compound  symmetry  theory  highest zone-centre vibration of the computed cell [cm⁻¹]
Mg2Ge2Se2STe3  Cm  MACE-MPA-0 (machine-learned potential)  267.1